First-principles data

With DFT (r2SCAN), we obtain for a film with its surfaces parallel to the (100) planes of HfZrCoAs (around 10 Å in thickness, indices relative to the ordered structure's axes, outermost As exchanged for Bi) a DOS within ~0.2 eV of EF of 0.683 states/eV per atom.